Simulation summary

Q: What does GGA-PBEsol give for the Mg-Ta-Pd-Pt compound Mg4Ta2Pd3Pt3 (space group P4/mmm, tetragonal)?
A: The C33 is 171.3 GPa, the C44 is 97.36 GPa, the VRH Poisson's ratio is 0.300, the longitudinal sound speed in the polycrystalline material is 4.403 km s⁻¹, the vt (polycrystal) is 2.354 km s⁻¹ and the elastic-constant Debye temperature TD is 313.5 K.

Q: What does r²SCAN give for MnPd3 (space group P63/mmc)?
A: The C33 is 254.6 GPa, the C44 is 37.70 GPa, the maximum local spin moment is 4.292 μB, the VRH Poisson's ratio is 0.370, the longitudinal sound speed in the polycrystalline material is 4.617 km s⁻¹ and the vt (polycrystal) is 2.099 km s⁻¹.
In experiments on MnPd3 (tetragonal, I4/mmm), the ordered moment is 4.1 μB (for Mn, 77 K).

Task: estimate the BLYP+D3(BJ) result for potassium sodium phosphide (K2NaP) (space group P6_3/mmc, hexagonal).
Answer: C33 44.52 GPa, C44 12.40 GPa, VRH Poisson's ratio 0.226, longitudinal sound speed in the polycrystalline material 4.630 km s⁻¹, vt (polycrystal) 2.756 km s⁻¹ and elastic-constant Debye temperature TD 299.4 K

Task: estimate the r²SCAN result for Ba6NiAu (space group P-31c).
Answer: C33 28.09 GPa, C44 6.64 GPa, VRH Poisson's ratio 0.259, longitudinal sound speed in the polycrystalline material 2.256 km s⁻¹, vt (polycrystal) 1.287 km s⁻¹ and elastic-constant Debye temperature TD 114.8 K

Q: What does HSE give for zirconium nickel silver silicide (ZrNiAgSi2) (space group I-4m2, tetragonal)?
A: The C33 is 260.5 GPa, the C44 is 79.07 GPa, the VRH Poisson's ratio is 0.299, the longitudinal sound speed in the polycrystalline material is 6.069 km s⁻¹, the vt (polycrystal) is 3.249 km s⁻¹ and the elastic-constant Debye temperature TD is 436.6 K.

Q: What does LDA give for the Mg-Sc-Cu compound Mg2Sc2Cu (space group I4/mmm, tetragonal)?
A: The C33 is 58.58 GPa, the C44 is 56.02 GPa, the VRH Poisson's ratio is 0.295, the longitudinal sound speed in the polycrystalline material is 5.323 km s⁻¹, the vt (polycrystal) is 2.871 km s⁻¹ and the elastic-constant Debye temperature TD is 356.1 K.

Q: What does PBEsol+U give for delafossite CuScO2 (space group R-3m)?
A: The C33 is 378.3 GPa, the C44 is 16.44 GPa, the VRH Poisson's ratio is 0.360, the longitudinal sound speed in the polycrystalline material is 6.641 km s⁻¹, the vt (polycrystal) is 3.104 km s⁻¹ and the elastic-constant Debye temperature TD is 447.0 K.

Q: What does GGA-PBEsol give for N6S2Sn6Te (space group P-31m, trigonal)?
A: The C33 is 175.8 GPa, the C44 is 15.80 GPa, the VRH Poisson's ratio is 0.395, the longitudinal sound speed in the polycrystalline material is 4.732 km s⁻¹, the vt (polycrystal) is 1.972 km s⁻¹ and the elastic-constant Debye temperature TD is 264.7 K.

Q: What does r²SCAN give for titanium zirconium bismuth phosphide (Ti3ZrBi2P2) (space group P3m1, trigonal) (at the lattice parameters of Hf3ZrBi2P2)?
A: The C33 is 129.8 GPa, the C44 is 65.08 GPa, the VRH Poisson's ratio is 0.214, the longitudinal sound speed in the polycrystalline material is 4.512 km s⁻¹, the vt (polycrystal) is 2.723 km s⁻¹ and the elastic-constant Debye temperature TD is 322.6 K.

Task: estimate the r²SCAN result for yttrium iron platinum silicide (Y2FePt3Si4) (space group P-4m2, tetragonal).
Answer: C33 252.1 GPa, C44 79.96 GPa, VRH Poisson's ratio 0.311, longitudinal sound speed in the polycrystalline material 5.333 km s⁻¹, vt (polycrystal) 2.794 km s⁻¹ and elastic-constant Debye temperature TD 365.3 K

Q: What does GGA-PBEsol give for copper aluminum indium oxide (Cu2AlInO4) (space group R-3m, rhombohedral) (at the lattice parameters of Cu2InGaO4)?
A: The C33 is 393.6 GPa, the C44 is 29.17 GPa, the VRH Poisson's ratio is 0.337, the longitudinal sound speed in the polycrystalline material is 5.815 km s⁻¹, the vt (polycrystal) is 2.881 km s⁻¹ and the elastic-constant Debye temperature TD is 417.6 K.

Q: What does HSE give for titanium indium bromide (TiInBr6) (space group R-3, rhombohedral)?
A: The C33 is 45.97 GPa, the C44 is 19.43 GPa, the VRH Poisson's ratio is 0.180, the longitudinal sound speed in the polycrystalline material is 2.898 km s⁻¹, the vt (polycrystal) is 1.810 km s⁻¹ and the elastic-constant Debye temperature TD is 192.3 K.